Simulation summary

Q: What does B3LYP-D4/C-PCM with no outer waters give for the [CeF2(H2O)6]²⁺ complex in water (dodecahedral, S = 0)?
A: The Ce–F bond length is 2.074 Å, the shortest Ce–OH2 bond length is 2.488 Å and the maximum Ce–O(water) bond length is 2.538 Å.